crystal  system  functional  remark  threshold defect concentration (10% decrease in lattice thermal conductivity κ$_{lat}$, 300 K) [cm⁻³]  threshold defect concentration (50% decrease in lattice thermal conductivity κ$_{lat}$, 300 K) [cm⁻³]
4H-silicon carbide  gold atom occupying a carbon lattice site (AuC), 4H polytype, hexagonal (h) C site, charge +1, no free-carrier scattering, averaged over directions  r2SCAN + T-matrix and Boltzmann transport  this method missed its lab check on dopants that give free carriers; the defect's scattering is probably a little low  1.1e+18  1.5e+19